Calculations on gaseous GeH3(OiPr)⁻ (doublet, anion of: isopropoxygermane) with ωB97X-D3(BJ) (remark: the ion is at best metastable) yield a charge on the Ge atom from Hirshfeld population analysis (HPA) of -0.04 e, a least positive Hirshfeld partial charge on a single terminal hydrogen at the germanium center of -0.19 e, a Hirshfeld charge of the most positive terminal H attached to the central Ge of -0.13 e, a total Hirshfeld charge of the OCH(CH₃)₂ fragment of -0.50 e, a Hirshfeld spin density on Ge of 0.58 and a lowest net Hirshfeld spin on a single-atom hydrogen ligand of the germanium center of 0.01. Calculations on gaseous GeMe3Et⁺ (doublet, cation of: ethyltrimethylgermane) with ωB97X-D3(BJ) yield a charge on the Ge atom from Hirshfeld population analysis (HPA) of 0.53 e, a stockholder (Hirshfeld) charge on each methyl ligand of 0.03 e, a Hirshfeld charge of the ethyl ligand of 0.36 e, a Hirshfeld spin density on Ge of 0.18, a Hirshfeld spin on each CH₃ ligand of 0.04 and a Hirshfeld spin population on the ethyl ligand of 0.71. With ωB97X-D3(BJ), we obtain for gaseous Ge(CH2SiMe3)Cl3 (name: trichloro(trimethylsilylmethyl)germane) a charge on the Ge atom from Hirshfeld population analysis (HPA) of 0.43 e, a Hirshfeld charge on the trimethylsilylmethyl ligand of -0.01 e and a Hirshfeld charge on each Cl atom of -0.14 e. Calculations on gaseous GeCl2(thf)⁺ (doublet, cation of: dichloro(tetrahydrofuran)germanium) with ωB97X-D3(BJ) yield a charge on the Ge atom from Hirshfeld population analysis (HPA) of 0.52 e, a Hirshfeld charge on each Cl atom of -0.02 e, a Hirshfeld charge on the tetrahydrofuran ligand of 0.52 e, a Hirshfeld spin density on Ge of 0.59, a Hirshfeld spin on each Cl of 0.16 and a Hirshfeld spin population on the tetrahydrofuran ligand of 0.08. Calculations on gaseous Ge(OAc)2 (name: bis(acetato)germanium) with ωB97X-D3(BJ) yield a charge on the Ge atom from Hirshfeld population analysis (HPA) of 0.38 e and a Hirshfeld charge on each acetato ligand of -0.19 e. Calculations on gaseous GeFI⁻ (doublet, anion of: fluoroiodogermylene) with ωB97X-D3(BJ) yield a charge on the Ge atom from Hirshfeld population analysis (HPA) of -0.20 e, a charge on the F atom from Hirshfeld population analysis (HPA) of -0.35 e, a charge on the I atom from Hirshfeld population analysis (HPA) of -0.45 e, a Hirshfeld spin density on Ge of 0.86, a Hirshfeld spin density on F of 0.06 and a Hirshfeld spin density on I of 0.08. Calculations on gaseous GeMe3(OPh)⁻ (doublet, anion of: trimethyl(phenoxy)germane) with ωB97X-D3(BJ) (remark: the ion is at best metastable) yield a charge on the Ge atom from Hirshfeld population analysis (HPA) of 0.26 e, a lowest Hirshfeld charge on a single methyl ligand of -0.23 e, a maximum Hirshfeld charge on a single methyl ligand of -0.17 e, a Hirshfeld charge on the phenoxo ligand of -0.68 e, a Hirshfeld spin density on Ge of 0.58 and a lowest spin population on any one methyl ligand from Hirshfeld analysis of 0.04. Calculations on gaseous GeHMe (name: hydrido(methyl)germanium) with ωB97X-D3(BJ) yield a charge on the Ge atom from Hirshfeld population analysis (HPA) of 0.23 e, a Hirshfeld charge on the terminal H atom bonded to the central Ge of -0.11 e and a net Hirshfeld charge on the Me ligand of -0.12 e.